Al2SiO5 (space group Cmcm) by PBE => relative energy E_rel (reference: P-1 structure) 92.19 meV atom⁻¹